First-principles data

## AlI3O9 [P6_3]
r²SCAN results
static εr: 7.7

## rock-salt strontium telluride [Fm-3m], (111) biaxial strain, ε = -3.6%
GGA-PBEsol results
static εr: 11.2

## 6H-silicon carbide [P6_3mc], initial symmetry P63mc
GGA-PBE results
static εr: 10.5
lab value: static permittivity = 9.7 (6H)

## BeLiAs [P6_3/mmc]
GGA-PBE results
static εr: 23.1